Simulation summary

Crystal	Space group	Theory	V/N [Å³ per atom]
Ba1 Li1 P1	P-6m2, hexagonal	r²SCAN	26